| crystal | system | method | remark | result |
|---|---|---|---|---|
| diffusion of Hf along the (101̄1)[12̄10] symmetric tilt GB in hcp Ru | - | PBEsol | the same calculation in r2SCAN missed its lab check | Q along [12̄10] (formation + migration) 3.97 eV; Q along [101̄2̄] (formation + migration) 4.84 eV; minimum activation energy over directions, referenced to bulk diffusion -1.15 eV; segregation-corrected activation energy difference, Q_gb + E_seg − Q_bulk (easiest direction) -1.71 eV |
| Ru migration in bulk Ir | - | r2SCAN | this method missed its lab check; not relaxed in its magnetic state | diffusion activation energy Q, including any defect formation 4.42 eV |
| hafnium diffusion along the Σ5 (210)[001] symmetric tilt grain boundary in fcc copper | - | RPBE | the same calculation in r2SCAN missed its lab check | Q along [001] (formation + migration) 1.43 eV; Q along [12̄0] (formation + migration) 1.71 eV; minimum activation energy over directions, referenced to bulk diffusion -0.02 eV; segregation-corrected activation energy difference, Q_gb + E_seg − Q_bulk (easiest direction) -0.96 eV |
| migration of aluminum in the plane of the coincidence interface between Ir(111) and the N-terminated (111) face of TiN | 16:13 surface unit cells, twist angle 13.9°, in-plane strain in TiN of 0.8% and 0.8% | RPBE | the same calculation in r2SCAN missed its lab check; an idealized interface | Q along [1̄01] (formation + migration) 1.60 eV; Q along [12̄1] (formation + migration) 1.60 eV; minimum activation energy over directions, referenced to bulk diffusion -2.25 eV; segregation-corrected activation energy difference, Q_gb + E_seg − Q_bulk (easiest direction) -3.02 eV |